First-principles data

crystal & symmetry & method & remark & N(E) within ~0.2 eV of E$_F$ [states/eV per atom] \\
\hline
PbSnO$_2$S & No. 123 & LDA (VWN) & doubtful & 0.089 \\